Computed values

Calculations on the (112̄0) face of Mg₂SSe (P3m1) (10.4 Å film) with r2SCAN+D3(BJ) yield an ionisation energy of 6.61 eV.